Computed values

| formula | space group | system | theory | remark | mean outward shift of the defect site's first shell of neighbours [Å] | largest shift of a host atom [Å] |
|---|---|---|---|---|---|---|
| LaCu2BiO2Te2 | No. 99 | neutral Va_O, 32-atom cell | r2SCAN | - | -0.028 | 0.587 |
| LaNi2Si2 | No. 129 | neutral Va_La, 30-atom cell | r2SCAN | - | -0.049 | 0.152 |
| ZrIrPdAl | No. 216 | neutral Va_Al, 32-atom cell | r2SCAN | - | 0.074 | 0.095 |
| Rh2NiGe | No. 225 | neutral Va_Ni, 32-atom cell | r2SCAN | - | 0.020 | 0.055 |
| HfMoGa6 | No. 123 | neutral Ga_Mo, 32-atom cell | r2SCAN | - | 0.024 | 0.117 |
| CsKSiH6 | No. 216 | neutral Va_Cs, 72-atom cell | r2SCAN | - | 0.007 | 0.209 |
| Ba3Cu2Fe2O5Se2 | No. 139 | neutral Fe_Cu, 28-atom cell | PBEsol | not the ground state | -0.025 | 0.052 |
| Co5Se8 | No. 119 | neutral Va_Co (6-fold site), 26-atom cell | r2SCAN | - | 0.002 | 0.380 |
| monoclinic double perovskite Sr2CoWO6 | - | neutral W_Co, 40-atom cell | PBEsol | - | -0.068 | 0.123 |
| In3Ga3P5As | P3m1 | neutral P-on-Ga antisite (site 2 of 3), 36-atom cell | r2SCAN | - | 0.028 | 0.168 |
| Ti5Pt3 | No. 193 | neutral Va_Ti (8-fold site), 32-atom cell | r2SCAN | - | -0.099 | 0.337 |
| La5Ti2O12 | No. 12 | neutral Va_La (site 2 of 3), 38-atom cell | r2SCAN | - | 0.226 | 0.466 |
| Y3InO | No. 194 | neutral Va_O, 30-atom cell | r2SCAN | - | 0.032 | 0.047 |
| SrNiSi | No. 129 | neutral Va_Ni, 24-atom cell | r2SCAN | - | -0.309 | 0.347 |
| Ba2OFAt | C2/m | neutral Ba vacancy (3-fold site), 30-atom cell | PBEsol | - | 0.588 | 0.759 |
| Co3Cu3S8 | No. 166 | neutral Va_S (next to 2 Co and 2 Cu), 28-atom cell | r2SCAN | - | 0.197 | 0.469 |
| Ba2CuGeSi2 | No. 69 | neutral Va_Ba (next to 2 Cu, 2 Ge and 8 Si), 24-atom cell | r2SCAN | - | 0.032 | 0.124 |
| CeNi9Si2 | No. 141 | neutral Si_Ni (10-fold site), 24-atom cell | r2SCAN | - | -0.014 | 0.127 |
| BaPtZn | No. 194 | neutral Va_Pt, 36-atom cell | r2SCAN | - | 0.108 | 0.108 |
| ordered Cd0.25Hg0.75Te | No. 121 | neutral Va_Hg (site 1 of 2), 32-atom cell | r2SCAN | - | -0.253 | 0.258 |
| CdHg4ZnS6 | No. 8 | neutral Va_Hg (site 1 of 2), 36-atom cell | PBEsol | - | -0.213 | 0.281 |
| CaCo3V4O12 | No. 204 | neutral Va_V, 40-atom cell | r2SCAN | - | 0.159 | 0.387 |
| Cs5Br3I2 | C2/m | neutral Br vacancy (5-fold site), 30-atom cell | r2SCAN | - | -0.051 | 0.100 |
| SrBi2ZrO6 | No. 146 | neutral Bi_Sr, 40-atom cell | HSE06 | - | 0.000 | 0.597 |